Simulation summary

At the rev-vdW-DF2//r²SCAN+rVV10 level, the reaction Ru(EtCp)2 → C14H17Ru* + H* (by C-H scission, on the surface's metal atoms; Ru(EtCp)2 = bis(ethylcyclopentadienyl)ruthenium) at a full inhibitor layer of benzotriazole (bound by benzotriazole → C6H4N3* + ½ H2; 5.0 per nm²) on bare TiN(100) surface (slab cell with a surface area of 1.78 nm²) (remark: not checked against measurements; from a constrained structure, not a true saddle) shows a TS energy relative to separated reactants of 4.63 eV, an energy barrier with respect to the adsorbed state of 5.26 eV and a ΔE‡ shift of the TS level by the inhibitor (inhibited − uninhibited, best site on each) of 4.14 eV. According to optB88-vdW//rev-vdW-DF2, acac adsorbed on Si-terminated NiSi2(111) (acac: acetylacetonate) (remark: the same calculation in rev-vdW-DF2 missed its lab check) has a formation energy referenced to gas-phase CH4, H2O and H2 of 3.78 eV.